vdW-DF3-opt2 predicts that HfTiW2O8 (No. 8) (remark: doubtful: it includes the strain energy of another functional's geometry) has an energy of mixing ΔE_mix (reference states: HfWO4 and TiWO4, both in space group C2/m) of 10.69 meV per atom.